First-principles data

1. polar dissociation of an isolated SiFClI2 molecule to SiFI2⁺ and Cl⁻ by electron impact: PBE0-D3(BJ)//ωB97X-D3(BJ) (remark: not checked against measurements) thermochemical threshold energy at 0 K 8.55 eV
2. gas-phase dissociative electron attachment e⁻ + SiPhCl2 → SiPhCl + Cl⁻: ωB97M-V//ωB97X-D3(BJ) (remark: not checked against measurements) thermochemical threshold energy at 0 K -0.45 eV
3. gas-phase electron-impact dissociative ionization BH(NH3) + e⁻ → NH3⁺ + BH + 2e⁻: B2GP-PLYP-D3(BJ)//ωB97X-D3(BJ) (remark: not checked against measurements; a ground state's spin is unsure) thermochemical threshold energy at 0 K 10.71 eV
4. the gas-phase ion-pair formation e⁻ + 2-C4F8 → CF3CFCFCF2⁺ + F⁻ + e⁻, parent molecule: (E)-octafluoro-2-butene: r2SCAN-D4//ωB97X-D3(BJ) (remark: not checked against measurements) thermochemical threshold energy at 0 K 9.72 eV
5. neutral F loss channel in DEA to gaseous HfF4(AsH3) leaving HfF3(AsH3)⁻ as a loosely bound complex: r2SCAN-D4//ωB97X-D3(BJ) (remark: not checked against measurements) thermochemical threshold energy at 0 K 6.03 eV
6. gas-phase negative ion formation via e⁻ + OsF4 → OsF3 + F⁻: ωB97M-V//ωB97X-D3(BJ) (remark: not checked against measurements; a ground state's spin is unsure) thermochemical threshold energy at 0 K 0.86 eV
7. the gas-phase dissociative ionization e⁻ + MoCpCl2 → MoCpCl + Cl⁺ + 2 e⁻: ωB97M-V//ωB97X-D3(BJ) (remark: not checked against measurements) thermochemical threshold energy at 0 K 16.89 eV
8. the gas-phase dissociative ionization e⁻ + nHexNH2 → NH2CH2CH2CH2CH2⁺ (rearranged) + C2H5 + 2 e⁻, parent molecule: hexylamine: CCSD(T)//ωB97X-D3(BJ) thermochemical threshold energy at 0 K 8.92 eV
9. gas-phase negative ion formation via e⁻ + ICN → CN + I⁻, parent molecule: cyanogen iodide: r2SCAN-D4//ωB97X-D3(BJ) (remark: not checked against measurements) thermochemical threshold energy at 0 K 0.32 eV
10. gas-phase ion-pair formation e⁻ + SiHMe2Cl → SiMe2Cl⁺ + H⁻ + e⁻: B2GP-PLYP-D3(BJ)//ωB97X-D3(BJ) (remark: not checked against measurements) thermochemical threshold energy at 0 K 10.04 eV
11. gas-phase dissociative electron attachment e⁻ + Ir(MeCp)(CO)2 → Ir(CO)2 + MeCp⁻: B2GP-PLYP-D3(BJ)//ωB97X-D3(BJ) (remark: not checked against measurements) thermochemical threshold energy at 0 K 2.74 eV
12. gas-phase dissociative ionization e⁻ + Rh(EtCp)(C2H4) → Rh(C2H4)⁺ + EtCp + 2 e⁻: PBE0-D3(BJ)//ωB97X-D3(BJ) (remark: not checked against measurements) thermochemical threshold energy at 0 K 10.26 eV
13. the gas-phase dissociative electron attachment e⁻ + PdCp(OH) → PdCp + OH⁻: ωB97M-V//ωB97X-D3(BJ) (remark: not checked against measurements; a ground state's spin is unsure; a structure keeps a stray imaginary mode) thermochemical threshold energy at 0 K 0.81 eV
14. the gas-phase dissociative electron attachment e⁻ + MoCl(PMe3) → Mo(PMe3)⁻ + Cl: ωB97M-V//ωB97X-D3(BJ) (remark: not checked against measurements) thermochemical threshold energy at 0 K 4.86 eV
15. Cl-loss channel forming SiFBr⁻ in DEA to gaseous SiFClBr: PBE0-D3(BJ)//ωB97X-D3(BJ) (remark: not checked against measurements) thermochemical threshold energy at 0 K 1.87 eV
16. gas-phase dissociative electron attachment e⁻ + GaMe3(OH2) → GaMe2(OH2)⁻ (as loosely held pieces) + CH3: B2GP-PLYP-D3(BJ)//ωB97X-D3(BJ) (remark: not checked against measurements) thermochemical threshold energy at 0 K 2.16 eV